Simulation summary

1. LN-type zinc metatitanate(11-26): DFT (r2SCAN) surface energy 1.30 J/m²
2. orthorhombic Zr2CuGe4(061) (Cmcm): DFT (r2SCAN) surface energy 1.37 J/m²
3. tetragonal ordered GaSb0.5P0.5(100) (P-4m2): DFT (r2SCAN) surface energy 0.62 J/m²
4. hexagonal lithium zinc antimonide(11-20) (P63mc): r²SCAN+rVV10 surface energy 0.67 J/m²
5. MgHg7Zn8S16 (P1), (1-12) surface: DFT (r2SCAN) surface energy 0.44 J/m²
6. tetragonal ThFe4Al8(101) (I4/mmm): DFT (r2SCAN) surface energy 1.77 J/m²
7. tetragonal LaIr2Ge2(201) (P4/nmm): r²SCAN+rVV10 surface energy 1.70 J/m²
8. La2ZnO4 (Cmce), (110) surface: DFT (r2SCAN) surface energy 0.99 J/m²
9. tetragonal SrSnO3 (I4/mcm), (211) surface: DFT (r2SCAN) surface energy 1.44 J/m²
10. tetragonal Ba8Ta7TcO16N8(100) (P4mm): DFT (r2SCAN) surface energy 1.25 J/m²
11. AgB3O5 (Pna21), (100) surface: DFT (r2SCAN) surface energy 1.16 J/m²
12. monoclinic In2V2O7(010) (C2/m): r²SCAN+U+rVV10 surface energy 1.10 J/m²
13. orthorhombic ordered Sc0.5Al0.5N(100) (Pna21): DFT (r2SCAN) surface energy 1.82 J/m²
14. tetragonal Li2BaGeTe4(211) (I-42m): DFT (r2SCAN) surface energy 0.36 J/m²
15. chalcopyrite cadmium germanium diarsenide(102): r²SCAN+rVV10 surface energy 0.72 J/m²
16. HgTeSe2 (P21/c), (001) surface: r²SCAN+rVV10 surface energy 0.26 J/m²
17. brannerite-type magnesium metavanadate(111) (C2/m): DFT (r2SCAN) surface energy 0.74 J/m²
18. Zr2CH (P3m1), (0001) surface: DFT (r2SCAN) surface energy 1.21 J/m²
19. orthorhombic dicobalt germanide(100) (Pnma): DFT (r2SCAN) surface energy 1.44 J/m²
20. TbZn2Ga2 (I4/mmm), (112) surface: DFT (r2SCAN) surface energy 1.21 J/m²
21. triclinic Mg7GeSb8F40(010) (P1): DFT (r2SCAN) surface energy 0.27 J/m²
22. orthorhombic La5Zn2O2(110) (Ima2): r²SCAN+rVV10 surface energy 1.02 J/m²
23. orthorhombic LiSn3Te4(110) (Cmmm): r²SCAN+rVV10 surface energy 0.39 J/m²
24. monoclinic MnTiSe4(001) (P2/m): r²SCAN+rVV10 surface energy 0.18 J/m²
25. gamma-titanium monoaluminide(100) (P4/mmm): r²SCAN+rVV10 surface energy 2.26 J/m²
26. hexagonal zinc telluride(11-20) (P63mc): r²SCAN+rVV10 surface energy 0.44 J/m² [measured: ZnTe (F-43m): surface energy 0.56 J/m² ((110) face, fracture energy, fracture experiments)]
27. chalcopyrite CdSnP2 (I-42d), (213) surface: r²SCAN+rVV10 (remark: may be polar) surface energy 0.96 J/m²
28. tetragonal ordered La4Sn0.25Si2.75(120) (P-4): DFT (r2SCAN) surface energy 1.03 J/m²
29. triclinic Sn15CH64(011) (P1): r²SCAN+rVV10 surface energy 0.09 J/m²
30. cubic La3Au3Bi4(211) (I-43d): DFT (r2SCAN) (remark: may be polar) surface energy 0.85 J/m²
31. ScAuSi (P-6m2), (0001) surface: DFT (r2SCAN) surface energy 1.40 J/m²
32. tetragonal TiMo7(210) (P4/mmm): DFT (r2SCAN) surface energy 3.30 J/m²